Computed values

formula	space group	system	functional	energy in PBE above the lower structure in its try's report [meV per atom]
LiF	P4_2/mnm	compare: structure	PBE against the same structure	-1
CaBe2Ge2-type YIr2Si2	-	compare: structure	PBE against the same structure	23
B2O3	Fdd2	compare: structure	PBE against the same structure	4
ScF3	Pm-3m	compare: structure	PBE against the same structure	-110